Calculated properties

According to r2SCAN, orthorhombic Zr6GeN2Te in Pmmn, #59 has a volume per atom of 17.6 Å³/atom.